crystal	symmetry	system	method	N(E) within ~0.4 eV of E_F [states/eV per atom]
Ti2C	P-3m1	neutral interstitial C (C_i), periodic cell with 27 atoms	HISS	0.421